Relaxed structures from a DFT study of the reaction N (adatom) + As (top layer) → N (top layer) + As (adatom) (incorporation of an adatom) on clean AlAs(110)

They can include metastable forms and reference structures, such as a clean host or a free molecule. Learned potentials proposed many of the starting structures, and made any amorphous part.

A slab (Al30As30H12N, net moment 1 μB), relaxed in r2SCAN+rVV10 with the first 24 atoms held:
73
Lattice="12.0183 0 0 0 11.331 0 0 0 22.5" pbc="T T F"
H 0 0.912 6
H 4.006 0.912 6
H 8.012 0.912 6
H 2.003 3.366 6.041
H 6.009 3.366 6.041
H 10.015 3.366 6.041
H 0 6.578 6
H 4.006 6.578 6
H 8.012 6.578 6
H 2.003 9.031 6.041
H 6.009 9.031 6.041
H 10.015 9.031 6.041
Al 0 0 7.29
Al 4.006 0 7.29
Al 8.012 0 7.29
As 2.003 4.249 7.29
As 6.009 4.249 7.29
As 10.015 4.249 7.29
Al 0 5.665 7.29
Al 4.006 5.665 7.29
Al 8.012 5.665 7.29
As 2.003 9.915 7.29
As 6.009 9.915 7.29
As 10.015 9.915 7.29
Al 2.004 2.739 9.235
As 4.016 1.342 9.314
As 8.017 1.33 9.331
As 12.008 1.338 9.326
Al 6.018 2.758 9.271
Al 10.011 2.76 9.269
As 4.009 7.029 9.304
As 8.013 7.014 9.334
As 12.011 7.024 9.301
Al 1.995 8.43 9.259
Al 6.013 8.436 9.274
Al 10.015 8.442 9.287
As 2.013 4.15 11.218
As 6.003 4.154 11.305
As 10.023 4.177 11.286
Al 0.025 5.582 11.253
Al 4 5.599 11.266
Al 8.006 5.585 11.316
As 1.991 9.841 11.278
As 6.001 9.815 11.322
Al 8.018 11.231 11.313
Al 3.995 11.257 11.294
Al 12.016 11.28 11.332
As 10.029 9.792 11.367
As 3.951 1.368 13.3
As 8.011 1.373 13.298
Al 10.023 2.804 13.345
As 0.044 6.944 13.279
As 3.989 7.019 13.292
Al 1.987 8.445 13.321
As 0.041 1.431 13.35
Al 5.969 2.748 13.366
Al 2.023 2.919 13.366
As 8.001 6.971 13.367
Al 6.008 8.425 13.398
Al 10.049 8.367 13.454
N 2.141 4.277 14.603
Al 3.785 5.025 14.645
Al 3.997 10.831 14.833
Al 8.019 10.844 14.841
Al 0.002 10.852 14.844
Al 7.74 5.115 14.917
Al 0.657 5.244 14.942
As 5.739 3.934 15.521
As 1.994 9.649 15.476
As 6.008 9.685 15.512
As 10.025 9.683 15.53
As 9.648 3.769 15.587
As 11.051 5.398 16.688

A slab (Al30As30H12N, net moment 1 μB), relaxed in r2SCAN+rVV10 with the first 24 atoms held:
73
Lattice="12.0183 0 0 0 11.331 0 0 0 22.5" pbc="T T F"
H 0 0.912 6
H 4.006 0.912 6
H 8.012 0.912 6
H 2.003 3.366 6.041
H 6.009 3.366 6.041
H 10.015 3.366 6.041
H 0 6.578 6
H 4.006 6.578 6
H 8.012 6.578 6
H 2.003 9.031 6.041
H 6.009 9.031 6.041
H 10.015 9.031 6.041
Al 0 0 7.29
Al 4.006 0 7.29
Al 8.012 0 7.29
As 2.003 4.249 7.29
As 6.009 4.249 7.29
As 10.015 4.249 7.29
Al 0 5.665 7.29
Al 4.006 5.665 7.29
Al 8.012 5.665 7.29
As 2.003 9.915 7.29
As 6.009 9.915 7.29
As 10.015 9.915 7.29
Al 2.011 2.742 9.233
As 0.001 1.343 9.312
As 4.019 1.335 9.324
As 8.007 1.333 9.334
Al 6.013 2.763 9.273
Al 10.014 2.753 9.267
As 4.01 7.019 9.318
As 8.007 7.015 9.32
As 12.012 7.03 9.303
Al 2.006 8.429 9.262
Al 6.008 8.442 9.288
Al 10.005 8.436 9.269
As 2.003 4.145 11.223
As 6.009 4.18 11.296
As 10.035 4.155 11.291
Al 0.019 5.598 11.262
Al 3.989 5.596 11.293
Al 8.034 5.572 11.284
As 2.006 9.827 11.289
As 10.015 9.836 11.303
Al 0.008 11.256 11.289
Al 4.001 11.259 11.316
Al 7.992 11.253 11.33
As 5.995 9.79 11.369
As 3.95 1.405 13.317
As 7.996 1.403 13.331
As 12.014 1.356 13.303
Al 1.936 2.861 13.348
As 0.023 7.014 13.29
As 8.05 6.974 13.285
Al 2.016 8.443 13.349
Al 5.973 2.814 13.362
Al 10.027 2.795 13.371
As 3.969 6.953 13.362
Al 10.025 8.434 13.355
Al 6.01 8.363 13.458
N 1.859 4.241 14.577
Al 0.233 5.023 14.65
Al 3.505 4.969 14.71
Al 8.001 10.843 14.842
Al 12.016 10.822 14.838
Al 3.997 10.854 14.838
Al 8.395 5.492 15.192
As 10.254 3.969 15.521
As 2.004 9.662 15.495
As 5.999 9.688 15.531
As 10.004 9.659 15.492
As 5.432 3.778 15.585
As 6.455 5.733 16.59

A slab (Al30As30H12N, net moment 1 μB), relaxed in r2SCAN+rVV10 with the first 24 atoms held:
73
Lattice="12.0183 0 0 0 11.331 0 0 0 22.5" pbc="T T F"
H 0 0.912 6
H 4.006 0.912 6
H 8.012 0.912 6
H 2.003 3.366 6.041
H 6.009 3.366 6.041
H 10.015 3.366 6.041
H 0 6.578 6
H 4.006 6.578 6
H 8.012 6.578 6
H 2.003 9.031 6.041
H 6.009 9.031 6.041
H 10.015 9.031 6.041
Al 0 0 7.29
Al 4.006 0 7.29
Al 8.012 0 7.29
As 2.003 4.249 7.29
As 6.009 4.249 7.29
As 10.015 4.249 7.29
Al 0 5.665 7.29
Al 4.006 5.665 7.29
Al 8.012 5.665 7.29
As 2.003 9.915 7.29
As 6.009 9.915 7.29
As 10.015 9.915 7.29
Al 1.995 2.742 9.233
As 4.005 1.343 9.312
As 8.017 1.333 9.334
As 12.005 1.335 9.324
Al 6.011 2.753 9.267
Al 10.012 2.762 9.273
As 4.013 7.03 9.303
As 8.017 7.015 9.32
As 12.015 7.02 9.318
Al 2 8.429 9.262
Al 6.02 8.436 9.269
Al 10.017 8.442 9.288
As 2.003 4.145 11.223
As 5.989 4.155 11.291
As 10.016 4.179 11.296
Al 0.016 5.596 11.293
Al 3.987 5.598 11.262
Al 7.991 5.571 11.284
As 2 9.826 11.289
As 6.01 9.836 11.303
Al 0.005 11.259 11.316
Al 3.998 11.256 11.289
Al 8.032 11.253 11.33
As 10.03 9.79 11.369
As 0.056 1.405 13.316
As 4.011 1.356 13.303
As 8.028 1.403 13.332
Al 2.07 2.861 13.348
As 3.983 7.014 13.29
As 7.975 6.974 13.286
Al 1.99 8.443 13.349
Al 5.997 2.795 13.371
Al 10.051 2.812 13.362
As 0.036 6.953 13.362
Al 6 8.434 13.355
Al 10.014 8.363 13.459
N 2.147 4.241 14.577
Al 3.774 5.023 14.65
Al 0.502 4.969 14.711
Al 4.008 10.821 14.839
Al 8.023 10.843 14.842
Al 0.009 10.854 14.838
Al 7.63 5.492 15.193
As 5.769 3.969 15.52
As 2.002 9.662 15.495
As 6.02 9.659 15.493
As 10.026 9.688 15.531
As 10.594 3.776 15.583
As 9.568 5.725 16.596

A slab (Al30As30H12N, net moment 1 μB), relaxed in r2SCAN+rVV10 with the first 24 atoms held:
73
Lattice="12.0183 0 0 0 11.331 0 0 0 22.5" pbc="T T F"
H 0 0.912 6
H 4.006 0.912 6
H 8.012 0.912 6
H 2.003 3.366 6.041
H 6.009 3.366 6.041
H 10.015 3.366 6.041
H 0 6.578 6
H 4.006 6.578 6
H 8.012 6.578 6
H 2.003 9.031 6.041
H 6.009 9.031 6.041
H 10.015 9.031 6.041
Al 0 0 7.29
Al 4.006 0 7.29
Al 8.012 0 7.29
As 2.003 4.249 7.29
As 6.009 4.249 7.29
As 10.015 4.249 7.29
Al 0 5.665 7.29
Al 4.006 5.665 7.29
Al 8.012 5.665 7.29
As 2.003 9.915 7.29
As 6.009 9.915 7.29
As 10.015 9.915 7.29
Al 2.003 2.746 9.241
Al 2.003 8.413 9.239
As 8.012 1.324 9.337
As 4.019 1.351 9.308
As 12.006 1.351 9.309
Al 6.021 2.762 9.267
Al 10.003 2.762 9.267
As 4.015 7.017 9.314
As 8.012 7.01 9.334
As 12.009 7.017 9.314
Al 6.014 8.438 9.286
Al 10.01 8.438 9.286
As 2.003 4.145 11.242
As 2.003 9.887 11.208
As 6.012 4.148 11.304
As 10.013 4.148 11.304
Al 0.001 5.579 11.277
Al 4.005 5.578 11.276
Al 8.012 5.591 11.324
Al 8.012 11.234 11.331
Al 4.025 11.278 11.293
Al 11.999 11.278 11.293
As 5.999 9.805 11.35
As 10.025 9.805 11.351
Al 2.004 8.427 13.143
As 0.045 1.351 13.303
As 3.961 1.351 13.303
As 8.012 1.354 13.333
As 0.033 6.995 13.317
As 3.975 6.994 13.316
Al 5.98 2.749 13.372
Al 10.044 2.749 13.372
Al 2.003 2.865 13.381
As 8.012 7.021 13.354
Al 5.985 8.439 13.457
Al 10.04 8.44 13.458
N 2.003 4.26 14.623
Al 0.322 5 14.683
Al 3.684 5 14.683
Al 8.012 5.133 14.881
Al 8.011 10.855 14.923
Al 0.013 10.966 15.049
Al 3.99 10.967 15.05
As 1.999 9.425 15.435
As 5.852 4.008 15.468
As 10.172 4.008 15.468
As 5.991 9.693 15.585
As 10.03 9.693 15.585
As 2.004 0.349 16.449

A slab (Al30As30H12N, net moment 1 μB), relaxed in r2SCAN+rVV10 with the first 24 atoms held:
73
Lattice="12.0183 0 0 0 11.331 0 0 0 22.5" pbc="T T F"
H 0 0.912 6
H 4.006 0.912 6
H 8.012 0.912 6
H 2.003 3.366 6.041
H 6.009 3.366 6.041
H 10.015 3.366 6.041
H 0 6.578 6
H 4.006 6.578 6
H 8.012 6.578 6
H 2.003 9.031 6.041
H 6.009 9.031 6.041
H 10.015 9.031 6.041
Al 0 0 7.29
Al 4.006 0 7.29
Al 8.012 0 7.29
As 2.003 4.249 7.29
As 6.009 4.249 7.29
As 10.015 4.249 7.29
Al 0 5.665 7.29
Al 4.006 5.665 7.29
Al 8.012 5.665 7.29
As 2.003 9.915 7.29
As 6.009 9.915 7.29
As 10.015 9.915 7.29
Al 1.996 2.748 9.241
As 8.018 1.338 9.321
As 12.011 1.335 9.326
As 4.008 1.35 9.308
Al 6.015 2.76 9.265
Al 10.016 2.762 9.267
As 4.004 7.02 9.312
As 8.018 7.014 9.328
As 12.015 7.016 9.317
Al 1.998 8.43 9.269
Al 6.01 8.423 9.259
Al 10.02 8.439 9.286
As 1.994 4.146 11.245
As 6.004 4.161 11.29
As 10.028 4.152 11.302
Al 0.008 5.608 11.303
Al 3.987 5.584 11.275
Al 8.021 5.573 11.299
As 1.999 9.824 11.301
As 5.994 9.855 11.271
Al 8.04 11.237 11.296
Al 0.011 11.264 11.324
Al 3.968 11.274 11.291
As 10.036 9.801 11.353
Al 5.994 8.392 13.24
As 8.008 1.329 13.278
As 0.039 1.378 13.344
As 3.966 1.356 13.294
Al 5.992 2.741 13.335
As 3.967 6.992 13.319
As 8.016 6.994 13.331
Al 10.02 2.749 13.365
Al 2.009 2.874 13.383
As 0.038 7.019 13.351
Al 2.015 8.489 13.396
Al 10.021 8.439 13.466
N 2.008 4.269 14.624
Al 0.322 5.009 14.688
Al 3.695 4.994 14.686
Al 8.017 5.117 14.88
Al 0.007 10.863 14.922
Al 4.027 10.975 15.047
Al 7.992 10.972 15.048
As 5.863 3.979 15.457
As 10.166 4 15.467
As 6.013 9.451 15.485
As 2.023 9.692 15.561
As 10.007 9.708 15.585
As 6.002 0.458 16.403

A slab (Al30As30H12N, net moment 1 μB), relaxed in r2SCAN+rVV10 with the first 24 atoms held:
73
Lattice="12.0183 0 0 0 11.331 0 0 0 22.5" pbc="T T F"
H 0 0.912 6
H 4.006 0.912 6
H 8.012 0.912 6
H 2.003 3.366 6.041
H 6.009 3.366 6.041
H 10.015 3.366 6.041
H 0 6.578 6
H 4.006 6.578 6
H 8.012 6.578 6
H 2.003 9.031 6.041
H 6.009 9.031 6.041
H 10.015 9.031 6.041
Al 0 0 7.29
Al 4.006 0 7.29
Al 8.012 0 7.29
As 2.003 4.249 7.29
As 6.009 4.249 7.29
As 10.015 4.249 7.29
Al 0 5.665 7.29
Al 4.006 5.665 7.29
Al 8.012 5.665 7.29
As 2.003 9.915 7.29
As 6.009 9.915 7.29
As 10.015 9.915 7.29
Al 2.003 8.418 9.236
As 8.012 1.334 9.325
As 4.018 1.354 9.317
As 12.006 1.354 9.317
Al 2.003 2.748 9.257
Al 6.021 2.759 9.268
Al 10.004 2.759 9.268
As 4.014 7.015 9.305
As 8.012 7.002 9.342
As 12.011 7.015 9.305
Al 6.014 8.439 9.284
Al 10.011 8.439 9.284
Al 4.015 5.528 11.234
Al 12.009 5.528 11.234
As 2.003 9.916 11.193
As 2.003 4.112 11.283
As 6.008 4.099 11.324
As 10.016 4.099 11.324
Al 8.012 5.538 11.308
As 6.007 9.857 11.329
As 10.017 9.857 11.329
Al 4.011 11.315 11.328
Al 8.012 11.299 11.346
Al 12.013 11.315 11.328
Al 2.003 8.354 13.047
As 4.011 6.993 13.163
As 12.014 6.994 13.163
As 8.012 6.981 13.302
Al 6.008 8.391 13.342
Al 10.017 8.391 13.342
As 0.074 1.36 13.424
As 3.932 1.36 13.424
As 8.012 1.409 13.386
Al 5.958 2.819 13.489
Al 10.067 2.82 13.49
Al 2.003 2.984 13.522
N 2.003 4.388 14.699
Al 8.013 5.177 14.943
Al 4.127 10.73 14.852
Al 11.897 10.73 14.851
Al 8.012 10.822 14.853
Al 0.441 5.369 14.953
Al 3.565 5.368 14.953
As 2.003 9.485 15.294
As 5.81 4.18 15.515
As 10.215 4.179 15.516
As 6.066 9.553 15.541
As 9.958 9.553 15.541
As 2.002 7.142 16.228

A slab (Al30As30H12N, net moment 1 μB), relaxed in r2SCAN+rVV10 with the first 24 atoms held:
73
Lattice="12.0183 0 0 0 11.331 0 0 0 22.5" pbc="T T F"
H 0 0.912 6
H 4.006 0.912 6
H 8.012 0.912 6
H 2.003 3.366 6.041
H 6.009 3.366 6.041
H 10.015 3.366 6.041
H 0 6.578 6
H 4.006 6.578 6
H 8.012 6.578 6
H 2.003 9.031 6.041
H 6.009 9.031 6.041
H 10.015 9.031 6.041
Al 0 0 7.29
Al 4.006 0 7.29
Al 8.012 0 7.29
As 2.003 4.249 7.29
As 6.009 4.249 7.29
As 10.015 4.249 7.29
Al 0 5.665 7.29
Al 4.006 5.665 7.29
Al 8.012 5.665 7.29
As 2.003 9.915 7.29
As 6.009 9.915 7.29
As 10.015 9.915 7.29
Al 1.995 2.746 9.243
Al 6.014 2.749 9.247
As 4.007 1.339 9.313
As 8.018 1.329 9.324
As 12.013 1.323 9.335
Al 10.02 2.759 9.27
As 4.001 7.03 9.309
As 8.019 7.025 9.323
As 12.014 7.025 9.312
Al 1.996 8.432 9.269
Al 6.009 8.433 9.276
Al 10.02 8.441 9.284
As 1.98 4.18 11.23
As 6.004 4.226 11.22
As 10.039 4.187 11.289
Al 3.972 5.615 11.282
Al 8.035 5.607 11.304
Al 0.009 5.656 11.319
As 2.004 9.785 11.324
As 5.995 9.792 11.333
Al 0.013 11.23 11.324
Al 3.977 11.227 11.278
Al 8.03 11.192 11.281
As 10.032 9.77 11.366
Al 5.989 2.708 13.136
As 3.941 1.388 13.207
As 8.022 1.358 13.195
As 0.032 1.369 13.312
Al 10.033 2.745 13.308
Al 1.978 2.867 13.33
As 0.036 7.047 13.406
As 3.991 6.956 13.382
As 8.008 6.956 13.393
Al 6.004 8.421 13.428
Al 2.04 8.512 13.477
Al 9.997 8.471 13.533
N 1.968 4.221 14.622
Al 3.632 4.935 14.688
Al 0.304 4.998 14.69
Al 8.145 5.039 14.89
Al 0 10.887 14.935
Al 4.136 11.187 15.109
Al 7.865 11.169 15.101
As 5.892 3.865 15.354
As 10.217 3.899 15.485
As 5.998 9.655 15.521
As 2.085 9.841 15.559
As 9.933 9.853 15.576
As 5.968 1.424 16.241
